{"formula": "MgCd₂Se₃", "sg": "Cc, No. 9", "xc": "optB88-vdW", "remark": "doubtful: it includes the strain energy of another functional's geometry", "formation energy referenced to the F-43m phases of CdSe and MgSe [meV/atom]": 1.806}